{"formula": "non-crystalline Ta₂O₅ with 4.7 surface OH groups per square nanometer", "case": "bis(cyclopentadienyl)ruthenium adsorbed, 1.27 nm² slab cell, gas phase at 10 Pa", "xc": "transition-state theory on rev-vdW-DF2//r²SCAN+rVV10", "remark": "not checked against measurements; one patch of a glass that a learned potential made; the slab has a lower form", "log10(equilibrium coverage) of the molecularly adsorbed species at 250 °C, as a fraction of sites and with reactions neglected": -4.4}
{"formula": "substitutional chlorine impurity (Cl_O) in amorphous In-Ga-Zn-O of composition In:Ga:Zn = 3:2:1", "case": "oxygen position formerly bound to gallium (1.97 Å) and indium (2.12, 2.19, 2.22 Å), electron chemical potential at the CBM, atomic references ½Cl₂ and ½O₂", "xc": "DD-PBE0", "remark": "a learned potential made the glass; not checked against measurements; one site in one model", "ΔEf (charge +1) [eV]": 2.43, "ΔEf (charge -1) [eV]": 4.01}
{"formula": "gas-phase reaction MoCl5(NH2) → MoCl5 + NH2", "xc": "PBE0-D3(BJ)", "remark": "not checked against measurements", "bond dissociation enthalpy, ΔH_298 [kJ mol⁻¹]": 141.1, "entropy of reaction, ΔS_rxn (T = 298 K, P = 1 bar) [J/(mol K)]": 161}
{"formula": "underdense amorphous InGaZnO₄ of density 5.24 g/cm³", "case": "O atom (neighbours Zn at 1.89 Å (which has 3 O), In at 2.11 Å (5 O), In at 2.17 Å (5 O); 2.7 Å from the defect) at an O vacancy (charge 0; the missing O was bonded to 2 Ga and 1 Zn; nearest metals Ga at 1.4 Å, Ga at 1.6 Å, Zn at 2.2 Å, Ga at 3.3 Å and In at 3.3 Å)", "xc": "LAK ΔSCF on r²SCAN geometries", "remark": "not checked against measurements; a learned potential made the glass", "O 1s binding energy relative to the average for oxygen in the defect-free film [eV]": -0.20}
{"formula": "the reaction SiI3CH2CHCH2* → CH2CHCH2* + SiI3* on Ni/Si-terminated NiSi(111)", "xc": "r²SCAN+rVV10//rev-vdW-DF2", "remark": "not checked against measurements", "reaction energy for separately adsorbed reactants and products [eV]": -1.58}
{"formula": "amorphous Ga-Zn oxide (Ga:Zn = 1:1)", "case": "Ga atom (bonded to 5 O; 1.90 Å from the defect) at an O vacancy (charge +2; the missing O was bonded to 2 Ga and 1 Zn; nearest metals Ga at 1.9 Å, Ga at 2.0 Å, Zn at 2.2 Å, Zn at 3.1 Å and Ga at 3.2 Å)", "xc": "r2SCAN", "remark": "such values missed their lab check; a learned potential made the glass", "NQCC C_Q for Ga-71 [MHz]": 5.5, "quadrupolar asymmetry parameter ηQ": 0.23}
{"formula": "overall reaction TiF₄(g) + 4 SiH₂I₂(g) = TiSi₂(s) + 2 SiF₂(g) + 4 H₂(g) + 4 I2(g)", "xc": "optB88-vdW//rev-vdW-DF2", "remark": "this method missed its lab check, putting depositions too far uphill", "ΔE_elec of reaction [eV]": 7.19, "ΔG at 200 °C with each gas at 1 bar [eV]": 4.24, "ΔG at 300 °C with each gas at 1 bar [eV]": 3.68, "ΔG at 400 °C with each gas at 1 bar [eV]": 3.12}
{"formula": "amorphous mixed oxide of indium, gallium and zinc in the atomic proportions 1:1:2", "case": "O atom (bonded to 1 Ga and 2 Zn; 3.35 Å from the defect) at an O vacancy holding one H (charge -1; as H on metal; the missing O was bonded to 1 In, 1 Ga and 2 Zn; nearest metals Zn at 1.9 Å, Zn at 1.9 Å, In at 2.5 Å, Ga at 2.9 Å and In at 3.4 Å)", "xc": "r2SCAN", "remark": "not checked against measurements; a learned potential made the glass; it may ionize in a larger cell; metals trap two of the electrons, and in HSE06 such forms are almost never as stable as charge +1; includes a lasting rearrangement of the glass; without the cell's charged background, about 0.2 eV higher per unit of positive charge; with the core hole its sign may differ", "initial-state O 1s core-level binding energy shift relative to the O average in the defect-free film [eV]": 0.23, "O 1s binding energy shift in the initial-state approximation, relative to the same atom without the defect [eV]": 0.05}
{"formula": "α-GaN", "case": "Ga monovacancy complexed with the H interstitial, charge +1, spin 3/2, about Cs symmetry, nucleus: Ga with 4 N at 1.93 to 1.95 Å, 1.95 Å from the atom with the most spin, mean of 2 alike", "xc": "HSE06", "remark": "a state with opposed spins is lower; the ground state is unsure; the isotropic part lacks core polarization", "gallium-69 contact hyperfine constant [MHz]": -32.5, "⁶⁹Ga anisotropic hyperfine parameter b (A∥ = a + 2b) [MHz]": 1.03}
{"formula": "hydroxylated (0001) surface of hexagonal La₂O₃ with 10.0 OH groups per nm²", "case": "N atom (in C9H17N2Zr; bonded to 2 C and Zr; accepting an H bond from O; one of 2 alike) of the adsorbed product of the step O-H* + ZrCp(NMe2)3 → O-Zr(C5H5)(NMe2)2* + HNMe2, adsorption density 0.83 nm⁻²", "xc": "HSE06 ΔSCF on r²SCAN+rVV10 geometries", "remark": "its lab check passed, but had no case like this; one of several forms of this termination; the surface is metastable, as it has a lower form; the product may have lower forms; a little less sure, as it converged slowly", "EB(N 1s) (adsorbate-free surface E_vac = 0, calibrated to one experimental line) [eV]": 401.11}
{"formula": "clean (110) surface of RuAl", "case": "N atom (bonded to 2 N, and to Ru of the surface) of intact adsorbed benzotriazole, adsorption density 1.00 nm⁻²", "xc": "RPBE ΔSCF on r²SCAN+rVV10 geometries", "remark": "its lab check passed, but had no case like this", "EB(N 1s) (EF = 0, calibrated to one experimental line) [eV]": 399.57}
{"formula": "clean (10-10) surface of AlN", "case": "C atom (bonded to 3 H and Si; C-Si 1.85 Å) of intact adsorbed SiMe2(NMe2)2, adsorption density 1.08 nm⁻²", "xc": "r²SCAN ΔSCF on r²SCAN+rVV10 geometries", "remark": "not checked against measurements; at best metastable, as a reacted form is lower", "carbon 1s core-level shift (CLS) vs. the C atom with 3 H and one Si as nearest neighbours in the free SiMe2(NMe2)2 molecule [eV]": 0.40, "C 1s BE shift (initial-state only, vs. C bound to 3 H and Si in (Me2N)2SiMe2 gas) [eV]": 1.59, "screening contribution to ΔBE(C 1s) relative to C bonded to 3 H and Si in gaseous (CH3)2Si[N(CH3)2]2 [eV]": -1.19}